Calculated properties

compound & functional & remark & result \\
\hline
amorphous Ge$_{7}$Sb$_{23}$Te$_{24}$Se$_{46}$ (at.%) & r2SCAN+rVV10 & a learned potential made the glass & harmonic c$_{V}$ at 100 K 0.193 J g⁻¹ K⁻¹; harmonic c$_{V}$ at 150 K 0.219 J g⁻¹ K⁻¹; harmonic c$_{V}$ at 200 K 0.231 J g⁻¹ K⁻¹; harmonic c$_{V}$ at 250 K 0.237 J g⁻¹ K⁻¹; harmonic c$_{V}$ at 300 K 0.241 J g⁻¹ K⁻¹; harmonic c$_{V}$ at 400 K 0.244 J g⁻¹ K⁻¹ \\
amorphous La57Ta37Ba6 oxide & r2SCAN+rVV10 & a learned potential made the glass & harmonic c$_{V}$ at 100 K 0.152 J g⁻¹ K⁻¹; harmonic c$_{V}$ at 150 K 0.212 J g⁻¹ K⁻¹; harmonic c$_{V}$ at 200 K 0.255 J g⁻¹ K⁻¹; harmonic c$_{V}$ at 250 K 0.286 J g⁻¹ K⁻¹; harmonic c$_{V}$ at 300 K 0.308 J g⁻¹ K⁻¹; harmonic c$_{V}$ at 400 K 0.336 J g⁻¹ K⁻¹ \\
amorphous Ti60Bi40 oxide & r2SCAN+rVV10 & a learned potential made the glass & harmonic c$_{V}$ at 100 K 0.168 J g⁻¹ K⁻¹; harmonic c$_{V}$ at 150 K 0.246 J g⁻¹ K⁻¹; harmonic c$_{V}$ at 200 K 0.306 J g⁻¹ K⁻¹; harmonic c$_{V}$ at 250 K 0.350 J g⁻¹ K⁻¹; harmonic c$_{V}$ at 300 K 0.382 J g⁻¹ K⁻¹; harmonic c$_{V}$ at 400 K 0.422 J g⁻¹ K⁻¹ \\
amorphous (SiO$_{2}$)$_{0.684}$(Na$_{2}$O)$_{0.132}$(P$_{2}$O$_{5}$)$_{0.105}$(B$_{2}$O$_{3}$)$_{0.079}$ & r2SCAN+rVV10 & a learned potential made the glass & harmonic c$_{V}$ at 100 K 0.309 J g⁻¹ K⁻¹; harmonic c$_{V}$ at 150 K 0.461 J g⁻¹ K⁻¹; harmonic c$_{V}$ at 200 K 0.587 J g⁻¹ K⁻¹; harmonic c$_{V}$ at 250 K 0.691 J g⁻¹ K⁻¹; harmonic c$_{V}$ at 300 K 0.779 J g⁻¹ K⁻¹; harmonic c$_{V}$ at 400 K 0.914 J g⁻¹ K⁻¹ \\
amorphous Si$_{7}$Sb$_{18}$Te$_{70}$Se$_{5}$ (at.%) & r2SCAN+rVV10 & a learned potential made the glass & harmonic c$_{V}$ at 500 K 0.210 J g⁻¹ K⁻¹; harmonic c$_{V}$ at 600 K 0.211 J g⁻¹ K⁻¹ \\
amorphous Ta$_{52}$Mo$_{38}$Ni$_{10}$ (at.%) & r²SCAN & a learned potential made the glass; some cells are partly ordered & harmonic c$_{V}$ at 100 K 0.127 J g⁻¹ K⁻¹; harmonic c$_{V}$ at 150 K 0.153 J g⁻¹ K⁻¹; harmonic c$_{V}$ at 200 K 0.165 J g⁻¹ K⁻¹; harmonic c$_{V}$ at 250 K 0.171 J g⁻¹ K⁻¹; harmonic c$_{V}$ at 300 K 0.175 J g⁻¹ K⁻¹; harmonic c$_{V}$ at 400 K 0.178 J g⁻¹ K⁻¹ \\
amorphous C42H39Si19 at 1.984 g/cm³ & r2SCAN+rVV10 & a learned potential made the glass & harmonic c$_{V}$ at 500 K 1.39 J g⁻¹ K⁻¹; harmonic c$_{V}$ at 600 K 1.54 J g⁻¹ K⁻¹ \\
amorphous Ge$_{7}$Te$_{54}$S$_{39}$ (at.%) & r2SCAN+rVV10 & a learned potential made the glass & harmonic c$_{V}$ at 500 K 0.281 J g⁻¹ K⁻¹; harmonic c$_{V}$ at 600 K 0.283 J g⁻¹ K⁻¹ \\
amorphous Al$_{0.7}$Hf$_{0.13}$Si$_{0.09}$La$_{0.08}$O$_{1.45}$N$_{0.11}$ & r2SCAN+rVV10 & a learned potential made the glass & harmonic c$_{V}$ at 500 K 0.670 J g⁻¹ K⁻¹; harmonic c$_{V}$ at 600 K 0.704 J g⁻¹ K⁻¹ \\
amorphous Si$_{81}$N$_{19}$ (ρ = 2.513 g/cm³) & r2SCAN+rVV10 & a learned potential made the glass & harmonic c$_{V}$ at 100 K 0.264 J g⁻¹ K⁻¹; harmonic c$_{V}$ at 150 K 0.429 J g⁻¹ K⁻¹; harmonic c$_{V}$ at 200 K 0.558 J g⁻¹ K⁻¹; harmonic c$_{V}$ at 250 K 0.653 J g⁻¹ K⁻¹; harmonic c$_{V}$ at 300 K 0.722 J g⁻¹ K⁻¹; harmonic c$_{V}$ at 400 K 0.811 J g⁻¹ K⁻¹ \\
amorphous Ge$_{50}$S$_{30}$Ga$_{20}$ & r2SCAN+rVV10 & a learned potential made the glass & harmonic c$_{V}$ at 100 K 0.237 J g⁻¹ K⁻¹; harmonic c$_{V}$ at 150 K 0.309 J g⁻¹ K⁻¹; harmonic c$_{V}$ at 200 K 0.348 J g⁻¹ K⁻¹; harmonic c$_{V}$ at 250 K 0.369 J g⁻¹ K⁻¹; harmonic c$_{V}$ at 300 K 0.383 J g⁻¹ K⁻¹; harmonic c$_{V}$ at 400 K 0.397 J g⁻¹ K⁻¹ \\
amorphous (Ta$_{2}$O$_{5}$)$_{0.29}$(Al$_{2}$O$_{3}$)$_{0.237}$(HfO$_{2}$)$_{0.473}$ & r2SCAN+rVV10 & a learned potential made the glass & harmonic c$_{V}$ at 500 K 0.398 J g⁻¹ K⁻¹; harmonic c$_{V}$ at 600 K 0.414 J g⁻¹ K⁻¹ \\
amorphous Ge$_{50}$Se$_{25}$Te$_{25}$ & r2SCAN+rVV10 & a learned potential made the glass & harmonic c$_{V}$ at 500 K 0.279 J g⁻¹ K⁻¹; harmonic c$_{V}$ at 600 K 0.281 J g⁻¹ K⁻¹ \\
amorphous Sc$_{2}$O$_{3}$–Al$_{2}$O$_{3}$–La$_{2}$O$_{3}$ (46 mol% Sc$_{2}$O$_{3}$, 33 mol% Al$_{2}$O$_{3}$, 21 mol% La$_{2}$O$_{3}$) & r2SCAN+rVV10 & a learned potential made the glass & harmonic c$_{V}$ at 100 K 0.206 J g⁻¹ K⁻¹; harmonic c$_{V}$ at 150 K 0.330 J g⁻¹ K⁻¹; harmonic c$_{V}$ at 200 K 0.429 J g⁻¹ K⁻¹; harmonic c$_{V}$ at 250 K 0.503 J g⁻¹ K⁻¹; harmonic c$_{V}$ at 300 K 0.557 J g⁻¹ K⁻¹; harmonic c$_{V}$ at 400 K 0.627 J g⁻¹ K⁻¹ \\
amorphous (Al$_{2}$O$_{3}$)$_{0.535}$(La$_{2}$O$_{3}$)$_{0.219}$(TiO$_{2}$)$_{0.246}$ & r2SCAN+rVV10 & a learned potential made the glass & harmonic c$_{V}$ at 100 K 0.203 J g⁻¹ K⁻¹; harmonic c$_{V}$ at 150 K 0.317 J g⁻¹ K⁻¹; harmonic c$_{V}$ at 200 K 0.410 J g⁻¹ K⁻¹; harmonic c$_{V}$ at 250 K 0.485 J g⁻¹ K⁻¹; harmonic c$_{V}$ at 300 K 0.542 J g⁻¹ K⁻¹; harmonic c$_{V}$ at 400 K 0.619 J g⁻¹ K⁻¹ \\
amorphous Hf$_{0.53}$Zr$_{0.47}$O$_{1.63}$N$_{0.24}$ & r2SCAN+rVV10 & a learned potential made the glass & harmonic c$_{V}$ at 100 K 0.133 J g⁻¹ K⁻¹; harmonic c$_{V}$ at 150 K 0.202 J g⁻¹ K⁻¹; harmonic c$_{V}$ at 200 K 0.256 J g⁻¹ K⁻¹; harmonic c$_{V}$ at 250 K 0.297 J g⁻¹ K⁻¹; harmonic c$_{V}$ at 300 K 0.326 J g⁻¹ K⁻¹; harmonic c$_{V}$ at 400 K 0.363 J g⁻¹ K⁻¹ \\